First-principles data

CO adsorbed on clean Ge(100)-(2×2), primitive cell, buckled dimers, adsorbed as the whole molecule, 0.78 per square nanometre by r²SCAN+rVV10 => energy cost of deforming the surface to its adsorbed geometry 0.10 eV, ΔE_def of the adsorbate 0.01 eV, interaction energy (E_int) of the distorted fragments, adsorbate and surface -0.86 eV, non-local van der Waals contribution to the adsorption energy -0.11 eV, adsorption ΔZPE 0.06 eV, highest harmonic vibrational frequency of the adsorbate 2068 cm⁻¹
TaF5 adsorbed on amorphous Al2O3 with 7.2 OH per nm², coverage 0.90 per nm², intact by r²SCAN+rVV10 (remark: one small patch, and a learned potential made the glass; the surface is metastable, as it has a lower form; a bond of the surface opens) => energy cost of deforming the surface to its adsorbed geometry 1.41 eV, ΔE_def of the adsorbate 2.69 eV, interaction energy (E_int) of the distorted fragments, adsorbate and surface -6.63 eV, non-local van der Waals contribution to the adsorption energy -0.40 eV, adsorption ΔZPE 0.05 eV, highest harmonic vibrational frequency of the adsorbate 686 cm⁻¹
B2H6 adsorbed on β-Si3N4(0001) with 6.0 OH and 6.0 NH per nm², coverage 0.67 per nm², intact by r²SCAN+rVV10 (remark: the surface is metastable, as it has a lower form) => energy cost of deforming the surface to its adsorbed geometry 0.01 eV, ΔE_def of the adsorbate 0.00 eV, interaction energy (E_int) of the distorted fragments, adsorbate and surface -0.31 eV, non-local van der Waals contribution to the adsorption energy -0.17 eV
GaMe3 adsorbed on fluorinated rutile TiO2(110), with 5.2 terminal F and 5.2 bridging F per nm², adsorbed as the whole molecule, 0.87 per square nanometre by r²SCAN+rVV10 (remark: the gap nearly closes, so it's sensitive to the cell and method; the surface is metastable, as it has a lower form; at best metastable, as a reacted form is lower in r2SCAN+rVV10) => energy cost of deforming the surface to its adsorbed geometry 0.02 eV, ΔE_def of the adsorbate 0.02 eV, interaction energy (E_int) of the distorted fragments, adsorbate and surface -0.45 eV, non-local van der Waals contribution to the adsorption energy -0.30 eV
CO on TiN(111) terminated by a complete O layer in the following N positions, with H on one third of the O, adsorbed as the whole molecule, 1.08 per square nanometre by r²SCAN+rVV10 (remark: an idealized termination) => energy cost of deforming the surface to its adsorbed geometry 0.01 eV, ΔE_def of the adsorbate 0.00 eV, interaction energy (E_int) of the distorted fragments, adsorbate and surface -0.28 eV, non-local van der Waals contribution to the adsorption energy -0.11 eV, adsorption ΔZPE 0.03 eV, highest harmonic vibrational frequency of the adsorbate 2185 cm⁻¹
MeOH adsorbed on Si(100)-(2×1), with one H on each dimer atom, adsorbed as the whole molecule, 0.85 per square nanometre by r²SCAN+rVV10 => energy cost of deforming the surface to its adsorbed geometry 0.01 eV, ΔE_def of the adsorbate 0.00 eV, interaction energy (E_int) of the distorted fragments, adsorbate and surface -0.30 eV, non-local van der Waals contribution to the adsorption energy -0.16 eV, adsorption ΔZPE 0.02 eV, highest harmonic vibrational frequency of the adsorbate 3784 cm⁻¹
trisilylamine adsorbed on dried amorphous SiO2, with strained, exposed Si and 1.4 free OH per nm², adsorbed as the whole molecule, 0.69 per square nanometre by r²SCAN+rVV10 (remark: one small patch, and a learned potential made the glass; the surface is metastable, as it has a lower form; at best metastable, as a reacted form is lower in r2SCAN+rVV10) => energy cost of deforming the surface to its adsorbed geometry 1.07 eV, ΔE_def of the adsorbate 0.68 eV, interaction energy (E_int) of the distorted fragments, adsorbate and surface -2.98 eV, non-local van der Waals contribution to the adsorption energy -0.43 eV
TiCl₄ on the monoclinic HfO₂(1̄11) facet, hydroxylated with 2.3 terminal and 2.3 bridging OH per nm² and carrying 2.3 H₂O per nm², adsorbed as the whole molecule, 0.76 per square nanometre by r²SCAN+rVV10 (remark: partly dissociated, with a bond stretched by over 18%; a bond of the surface opens) => energy cost of deforming the surface to its adsorbed geometry 3.74 eV, ΔE_def of the adsorbate 2.76 eV, interaction energy (E_int) of the distorted fragments, adsorbate and surface -8.77 eV, non-local van der Waals contribution to the adsorption energy -0.48 eV, adsorption ΔZPE 0.03 eV, highest harmonic vibrational frequency of the adsorbate 922 cm⁻¹